Simulation summary

At the r²SCAN level, H2MgY2 (I4/mmm, tetragonal) shows a ΔH_f of -0.5 eV atom⁻¹.
At the r²SCAN+rVV10 level, Ag2Ba3Te6 (Imm2, orthorhombic) shows a calculated E_P at the smallest direct gap of 0.00 eV.
According to r²SCAN, Br3Cl3Li4Na2 (P4mm, tetragonal) has a calculated minimum direct band gap of 5.82 eV.
At the HSE level, Bi2WO6 (Fmm2) shows a calculated band gap of 3.4 eV.
At the derived from r²SCAN+U and from harmonic phonons (PBEsol) level, LiNbO3-type MnO3Sn shows a volumetric heat capacity at 298 K (PBEsol, harmonic approximation) of 2.86 MJ/(m³·K).
According to r²SCAN, at 300 K with vibrations, Mo4Ni3Al5B4 (Pmmm) has a r2SCAN volume at room temperature including vibrational effects of 11.59 Å3/atom.
At the r²SCAN level, Ca6N2SeSi (Cmmm, orthorhombic) shows a net spin moment of 0.0 μ_B/atom.
According to r²SCANh, As2CdTe5Tl2 (P3m1, trigonal) has a calculated minimum direct band gap of 0.94 eV and a theoretical density of 6.84 g cm⁻³.
According to r²SCAN, Al2Au2Sr (I4/mmm, tetragonal) has a theoretical density of 8.19 g cm⁻³, an energy above the convex hull of competing phases of 81 meV atom⁻¹ and a DOS(E_F) of 0.48 per eV per atom.
At the r²SCAN, averaged at 300 K level, GeH (P63/mmc, hexagonal) shows an average hole effective mass of 0.43 mₑ.
According to r²SCAN, C2PtTh2 (I4/mmm, tetragonal) has a net spin moment of 0.0 μ_B/atom.
At the r²SCAN level, Ga2RhY (Cmcm, orthorhombic) shows a ΔH_f of -0.9 eV atom⁻¹.